Within r²SCAN, the (011) twin boundary in monoclinic HfO2 with Ti substituted on a Hf site (most stable site, charge 0, one solute atom per 1.13 nm²) is found to have a minimum Ti-O distance from the solute of 1.82 Å, a net Bader charge of the Ti solute of 2.29 e and a Ti solute Voronoi volume of 8.9 Å3.